Simulation summary

1. amorphous InGaZnO4, O atom (bonded to 2 Ga and 2 Zn at 1.87 to 2.06 Å), defect-free, quenched sample 8: HSE06 on r2SCAN geometries (remark: such values missed their lab check; a learned potential made the glass; the sign means little, as η is near 1) oxygen-17 quadrupolar coupling C_Q -2.71 MHz